With diffusion Monte Carlo on cohesion (with LDA's fixed nodes, against r²SCAN), we obtain for Li3N (P6/mmm) a change in cohesive energy on going from DFT to diffusion QMC of 0.01 eV atom⁻¹.
Calculations on Hf7ZrO16 (P-1) with HSE06 yield a calculated E_gap of 5.6 eV.